Computed values

r²SCAN+rVV10 run on KCaScBr6 (P-31c, trigonal) finished: magnitude of the Ca quadrupole coupling constant = 0.496 MHz, highest NQR transition frequency for Ca = 0.106 MHz, V_zz(Sc) = -0.30 ×10²¹ V/m², asymmetry parameter of the electric field gradient at Sc = 0.00, magnitude of the Sc quadrupole coupling constant = 1.62 MHz, highest NQR transition frequency for Sc = 0.347 MHz
DFT-r2SCAN run on AcH(CN2) (Cmcm, orthorhombic) finished: magnitude of the N quadrupole coupling constant = 0.604 MHz, highest NQR transition frequency for N = 0.548 MHz, V_zz(H) = -0.177 ×10²¹ V/m², asymmetry parameter of the electric field gradient at H = 0.84, magnitude of the H quadrupole coupling constant = 0.012 MHz, highest NQR transition frequency for H = 0.012 MHz
r²SCAN+rVV10 run on CaGeTe2 (Pm, monoclinic) finished: magnitude of the Ge quadrupole coupling constant = 5.34 MHz, highest NQR transition frequency for Ge = 0.853 MHz
r²SCAN+rVV10 run on C13H11Cl2N2Sb (P21/m) finished: magnitude of the Sb quadrupole coupling constant = 933 MHz, highest NQR transition frequency for Sb = 280 MHz, V_zz(Cl) = 9.50 ×10²¹ V/m², asymmetry parameter of the electric field gradient at Cl = 0.18, magnitude of the Cl quadrupole coupling constant = 18.8 MHz, highest NQR transition frequency for Cl = 9.44 MHz
r²SCAN+rVV10 run on C14H14O2S2 (P-1) finished: magnitude of the S quadrupole coupling constant = 45.4 MHz, highest NQR transition frequency for S = 24.2 MHz
DFT-r2SCAN run on LaSc2Ni9 (R-3m, rhombohedral) finished: magnitude of the Sc quadrupole coupling constant = 3.70 MHz, highest NQR transition frequency for Sc = 0.792 MHz
r²SCAN+rVV10 run on RbMg2In2Cl7 (C2/m) finished: magnitude of the Mg quadrupole coupling constant = 1.44 MHz, highest NQR transition frequency for Mg = 0.433 MHz, V_zz(In) = -3.10 ×10²¹ V/m², asymmetry parameter of the electric field gradient at In = 0.79, magnitude of the In quadrupole coupling constant = 57.9 MHz, highest NQR transition frequency for In = 9.13 MHz
DFT-r2SCAN run on CaAg2Zn2 (I4/mmm, tetragonal) finished: magnitude of the Zn quadrupole coupling constant = 7.61 MHz, highest NQR transition frequency for Zn = 2.28 MHz